compound; space group; case; method; result
LaNiSi; I41md; neutral Si-on-Ni antisite, 30-atom cell; GGA-PBE; "average outward displacement of the defect's nearest neighbors 0.045 Å; maximum host-atom displacement Δr_max 0.070 Å"
ordered Si0.5Sn0.25Ge0.25; Pm; -; PET-OMAD-S (machine-learned potential); ΔEf 0.08 eV atom⁻¹
ordered Hf0.5Ti0.5S2; P2/m; -; PBE+D3(BJ); "a-axis length 5.636 Å; b-axis lattice constant 3.492 Å; cell length c 6.037 Å; density ρ 4.955 g/cm3; mean nearest-neighbour distance 2.449 Å; angle β between the conventional lattice vectors a and c 90.04 deg"
La1 O3 Y1; P3m1; (11-20) facet, 3.8 Å slab; SevenNet-l3i5 (machine-learned potential); surface energy 0.84 J/m2